Calculated properties

## near-interface H interstitial at coherently strained Al0.25Ga0.75N on GaN(0001), 2.7 Å into the GaN from interface 1, the Ga face, (0001), of GaN against Al0.25Ga0.75N, bonded to 1 Ga + 1 N at charge +1, bonded to 3 Ga at charge -1
DFT-HSE06 results
remark: one site in one model; a metastable level; this method missed its lab check
defect transition level (0/-1) above EV of GaN: 2.02 eV
trap depth below the GaN conduction band edge, 0/-1 transition: 1.19 eV
defect transition level (0/-1) above EV of Al0.25Ga0.75N: 2.26 eV
trap depth below the Al0.25Ga0.75N conduction band edge, 0/-1 transition: 1.46 eV

## an N dangling bond (backed by three Ga) near the interface of SiO2 on the polar faces of GaN, 1.0 Å into the GaN from interface 2, the N face, (000-1), of GaN against SiO2
DFT-HSE06 results
remark: one site in one model; this method failed its lab check on Si and SiC
defect transition level (0/-1) above EV of GaN: 1.68 eV
trap depth below the GaN conduction band edge, 0/-1 transition: 1.53 eV
(0/-1) charge transition level above the VBM of amorphous SiO2: 2.74 eV
(0/-1) charge transition level below the CBM of amorphous SiO2: 4.73 eV

## threefold-coordinated N with a dangling bond (bonded to three Ga) near Si3N4/GaN interfaces on polar GaN faces, in the GaN, 1.1 Å away from interface 2 with Si3N4, nitrogen face (000-1)
DFT-HSE06 results
remark: one site in one model; this method failed its lab check on Si and SiC
defect transition level (0/-1) above EV of GaN: 1.37 eV
trap depth below the GaN conduction band edge, 0/-1 transition: 1.84 eV
(0/-1) charge transition level above the VBM of amorphous Si3N4: 1.09 eV
(0/-1) charge transition level below the CBM of amorphous Si3N4: 3.35 eV

## vacant O site near the boundary between Al2O3 and GaN(0001), 2.9 Å from the N-face GaN (000-1) interface (interface 2) into the amorphous Al2O3, bonded to 3 Al
TASK results
remark: one site in one model; includes a wider rearrangement of the stack; a lower structure may be missing; the same calculation in HSE06 missed its lab check
defect transition level (+2/0) above EV of GaN: 1.25 eV